First-principles data

## MgPdIn3 (001) (P21/c, no. 14)
r²SCAN+rVV10 results
WF: 4.08 eV

## Pt2Te (P63/mmc), (11-22) surface
r²SCAN results
WF: 4.87 eV